## wz-CoO(0001) with 5.7 bridging OH nm⁻², as a model of the native oxide on cobalt, HfCl4 adsorbed on a full inhibitor layer of acetylacetone (enol) (bound by Hacac + OH* → C5H7O2* + H2O; 2.8 per nm²), less one molecule per cell,, A = 1.40 nm² per cell
r²SCAN+rVV10 results
d(Cl_ads–Co_surf), shortest: 2.34 Å